Formula	Space group	Functional	Remark	Formation enthalpy [eV per atom]	measured
monoclinic WSe3	P2_1/c	GGA-PBEsol	-	-0.07	-
tetragonal Ca2ZrTiO6	P4/mmm	GGA-PBEsol	-	-3.16	-
hexagonal CrSi	P6_3/mmc	GGA-PBE	-	0.46	CrSi (P213): formation enthalpy -15 kcal/mol (298 K)
hexagonal Dy3Zr7Cr3As3	P-62m	GGA-PBE	-	-0.28	-
LiCd	P-6m2	PBE+D3(BJ)	doubtful: it includes the strain energy of another functional's geometry	-0.16	-
hexagonal Sc9WCo3P	P6_3/mmc	GGA-PBE	-	-0.36	-
rhombohedral Be3PbS2Se2	R3m	GGA-PBE	doubtful: it includes the strain energy of another functional's geometry	-0.60	-
monoclinic Sn3Ge2SiN8	Pm	AM05	-	-0.05	-
orthorhombic CdZn3Se3Te	Pmm2	PET-OMAD-S+D3(BJ) (machine-learned potential)	-	-0.48	-
trigonal In2HfZrSi2	P-3m1	GGA-PBE	-	0.02	-
tetragonal MgTiO3	P4mm	MACE-MPA-0 (machine-learned potential)	-	-2.89	MgTiO3 (R-3): formation enthalpy -1571.1 kJ/mol, or -3.2567 eV/atom (298 K)
LiGaO2	Imma	GGA-PBEsol	-	-1.95	-